Simulation summary

orthorhombic TiFeLiO4 [Imma] by PBE+U -> net magnetization 0.00 Bohr magnetons per atom [measured: TiFeLiO4 (spinel, Fd-3m): saturation moment per atom 0.011 μB (not the sample quenched from 1000 C)]
Rh5B4 [P63/mmc], +2% uniaxial strain along [11-20], other dimensions held by GGA-PBEsol -> N(E) within ~0.4 eV of EF 0.337 states/eV per atom, energy difference ΔE with respect to the unstrained lattice 5.048 meV/atom, longitudinal stress in uniaxial tension (+) or compression (−) 7.569 GPa
TiVO4 [Imm2] by revTPSS (remark: doubtful: it includes the strain energy of another functional's geometry) -> relative energy vs. the P21/c polymorph 18.18 meV/atom
Mo4AlS8 [F-43m] by rev-vdW-DF2 -> theoretical VBM–CBM gap 0.00 eV
ReWSe4, sheet by GGA-PBEsol (remark: without LO-TO splitting) -> highest optical phonon frequency at Γ 281 1/cm
monoclinic In4CuAu3 [P2/m] by PET-MAD-S 1.6 (machine-learned potential) (remark: doubtful: it relaxed to a cell whose proportions differ from the given one's by over 8%; without LO-TO splitting) -> highest optical phonon frequency at Γ 184 1/cm
monoclinic Mn2P2S3Se3 [Cm], under biaxial strain of -0.5% in the (001) plane by PBE0 -> net magnetization 0.00 Bohr magnetons per atom
monoclinic HfMoW2Si5 [Cm] by PET-MAD-S 1.6 (machine-learned potential) -> lowest zone-center optical phonon frequency (negative if imaginary) 99.95 1/cm
hexagonal Ag3Sb [P-6m2], under biaxial strain of -1% in the (0001) plane by GGA-PBE (remark: doubtful) -> N(E) within ~0.2 eV of EF 0.326 states/eV per atom, average Fermi velocity 10.13 10⁵ m/s
tetragonal AlTa [P4/mmm], uniaxial [001] strain of +2% by rSCAN -> volume 16.7 Å^3/atom
hexagonal NbLiBr3 [P63/mmc] by revPBE -> E_form -0.82 eV atom⁻¹
ScAlO3 [C2/m], +1.5% biaxial strain in the (001) plane, other dimensions held by PET-OMat-S (machine-learned potential) -> energy difference ΔE with respect to the unstrained lattice 6.059 meV/atom, mean in-plane stress σ∥ (positive = tensile) 5.863 GPa
tetragonal NbTaMnO6 [P42nm], at the lattice parameters of MgTaNbO6 by GGA-PBEsol -> mean NN distance 1.989 Å, mean Mn-site bond distance (CN = 6) 2.098 Å
8H-SiC, under biaxial strain of -0.8% in the (0001) plane by GFN1-xTB (tight binding) -> orientationally averaged effective hole mass (harmonic average) 1.019 m0, energy difference ΔE with respect to the unstrained lattice 2.248 meV/atom, mean in-plane stress σ∥ (positive = tensile) -4.044 GPa [measured: unstrained SiC (alpha, wurtzite, P63mc): hole mass 1 m_e (300 K)]
tetragonal ZnCs3Cl5 [I4/mcm] by GGA-PBE -> me* 0.42 m0
zincblende SnC [F-43m], uniaxial [110] strain of -0.8% by BLYP -> energy difference ΔE with respect to the unstrained lattice 0.664 meV/atom, longitudinal stress in uniaxial tension (+) or compression (−) -1.511 GPa
AlAgCu2 [P-3m1] by WC -> volume 13.7 Å^3/atom
Hf2Te2P, sheet, on the lattice of Ti2Te2P by r²SCAN -> WF 4.81 eV
rhombohedral HfScC2 [R-3m] by GGA-PBEsol -> mass density 8.336 g/cm³, mean NN distance 2.298 Å, a-axis length 3.266 Å, lattice constant c 16.01 Å, mean Hf-site bond distance (CN = 6) 2.286 Å
trigonal Ga3PAs2 [P3m1] by GW (G0W0 from PBE) -> theoretical VBM–CBM gap 1.32 eV
orthorhombic AlPtCoTi [Pmmm], under biaxial strain of -1.6% in the (001) plane by GGA-PBE -> net magnetization 0.23 Bohr magnetons per atom
TaNbC [P3m1] by PET-OMAD-S (machine-learned potential) -> stiffness matrix element C44 66.13 GPa
monoclinic VTiHf2O8 [C2/m] by PET-OMat-S (machine-learned potential) -> bulk modulus 212 GPa
Nb2O5 [Cm] by r2SCAN+rVV10 -> orientationally averaged effective hole mass (harmonic average) 2.001 m0
trigonal FeAgCs2F6 [P-3m1] by r²SCAN -> net magnetization 0.17 Bohr magnetons per atom
tetragonal ordered In0.5Ga0.5N [P-4m2] by SevenNet-l3i5+D3(BJ) (machine-learned potential) -> lowest zone-center optical phonon frequency (negative if imaginary) 147.0 1/cm
trigonal InAgNi2Sb [P3m1] by WC -> volume 17.0 Å^3/atom
monoclinic GeSi2O6 [C2], at the lattice parameters of SnSi2O6 by GGA-PBEsol -> mean NN distance 1.652 Å
cubic Na3SbS4 [I-43m] by AM05 -> E_form -0.77 eV atom⁻¹
tetragonal Hf2CaBaO6 [P4mm], P4mm ordered phase, 33% dissimilar pairs by MACE-MPA-0 (machine-learned potential) -> E − E(I4mm ordering) 10.76 meV/atom
ferroelectric NbLiO3 [R3c], uniaxial [11-20] strain of +2% by GGA-PBEsol -> mean ε_trans -0.425 %
KLi2AsO4 [I-42m] by SevenNet-l3i5 (machine-learned potential) -> bulk modulus 50 GPa